Computed values

Ti2Si2O7(110) slab in C2/m; r²SCAN; surface energy: 0.75 J/m2
LaNb3O9 in P21/m; HSE06; calculated least direct gap: 5.07 eV; density: 4.86 g/cm³; energy above competing phases: 77 meV/atom